crystalline iridium on an a-HfO2 substrate / r²SCAN (remark: a learned potential made the glass; this method failed its lab check) / EWF 5.057 eV